Computed values

| Crystal | Symmetry | Case | Functional | Remark | Energy of formation [eV/atom] | experiment |
|---|---|---|---|---|---|---|
| brownmillerite Ba2In2O5 | - | - | SCAN | doubtful: it includes the strain energy of another functional's geometry | -2.4 | - |
| Zn3HfRh8 | P3m1 | - | PBEsol | - | -0.1 | - |
| AuZn2Sn | P4/mmm | - | RPA@r²SCAN | doubtful: it includes the strain energy of another functional's geometry | 0.0 | - |
| WMo3CrC5 | Amm2 | - | PBEsol | - | -0.2 | - |
| SrAu2GeS2Se2 | P21212 | - | mBEEF | doubtful: it includes the strain energy of another functional's geometry | -0.8 | - |
| KIn3P2Te2 | P-4m2 | - | N12 | - | -0.3 | - |
| Mn2GeAl | P4/mmm | - | PBEsol | - | -0.1 | - |
| Sc2OsCu | P4/mmm | - | r2SCAN | - | -0.4 | - |
| Sc5As4Se | Immm | - | MS0 | doubtful: it includes the strain energy of another functional's geometry | -1.6 | - |
| Sc3Ga | Immm | - | rMS-RPBEl | - | -0.3 | - |
| Pd3Ag2Sn | Cmmm | - | PBEsol | - | -0.3 | - |
| AuAlSnSe4 | I-4 | - | PET-MAD-S 1.6 (machine-learned potential) | - | -0.5 | - |
| MgTiO3 | R32 | 12% unlike-species pairs, R32 ordering | LDA | doubtful: it includes the strain energy of another functional's geometry | -3.1 | MgTiO3 (geikielite, rhombohedral, R-3): formation enthalpy = -1573 kJ/mol (298 K) |
| Zn3FeS4 | I-42m | - | BLYP | doubtful: it includes the strain energy of another functional's geometry | -0.7 | - |
| GeSe | Pm-3m | - | rSCAN | - | 0.3 | GeSe (Pnma): formation enthalpy = -50.3 kJ/mol (298.15 K, fluorine combustion calorimetry) |
| C18H10Cl2O2Te2 | P-1 | - | LDA | doubtful: it includes the strain energy of another functional's geometry | -0.1 | - |
| LaGa | Pm-3m | - | AM05 | - | -0.6 | - |
| WCoGe | Pnma | - | r2SCAN | - | 0.1 | - |
| Ag2InGaS4 | P-3m1 | - | LDA | doubtful: it includes the strain energy of another functional's geometry | -0.4 | - |
| V2N | P42/mnm | - | SCAN | - | -1.0 | V2N (P-31m): formation enthalpy = -264.5 kJ/mol, or -0.9138 eV/atom (298 K) |
| MnCo2Ga3 | P4/mmm | - | PBEsol | - | -0.3 | - |
| Ag2InBiI6 | R3 | - | HSE06 | - | -0.5 | - |
| Ta2Si2CGe3 | Cmm2 | - | LDA | doubtful: it includes the strain energy of another functional's geometry | 0.3 | - |
| NbHf2Te3SSe2 | Cm | - | r²SCAN+D3(BJ) | - | -1.1 | - |
| Ta2VMo5 | I4/mmm | - | WC | doubtful: it includes the strain energy of another functional's geometry | -0.1 | - |
| SrAg2SnS3Se | P1 | - | PET-OMat-S (machine-learned potential) | - | -0.7 | - |
| InPS | C2/m | - | HSE06+D3(BJ) | doubtful: it includes the strain energy of another functional's geometry | -0.3 | - |
| Cd2Pt6Si | C2/m | - | HSE06 | doubtful: it includes the strain energy of another functional's geometry | -0.5 | - |
| Sr2AgBi | Pm-3m | - | WC | doubtful: it includes the strain energy of another functional's geometry | -0.6 | - |
| ScNbBi | I4/mmm | - | PBEsol | - | -0.4 | - |
| Mg4Hg2S5Se | P3m1 | - | r2SCAN | - | -1.2 | - |
| NbMoN2 | P-3m1 | - | SCAN | doubtful: it includes the strain energy of another functional's geometry | -0.8 | - |